Computed values

LaPuO2Te (I4mm) / r²SCAN / m* of holes parallel to the (001) plane 9.3 m0 / m*_h,∥c 6.3 m0
AuCl5 (Cmcm) / r2SCAN+rVV10 / a-axis hole mass m_h,a 1.2 m0 / hole effective mass along the b axis 1.8 m0